Simulation summary

compound  symmetry  method  result
orthorhombic AgFeSe4Sn  Imma  r²SCAN  net magnetic moment 0.14 μB/atom
orthorhombic MoTa2Ti  Immm  EAM (force field)  lowest optical phonon at the zone centre (negative if imaginary) 99.66 cm⁻¹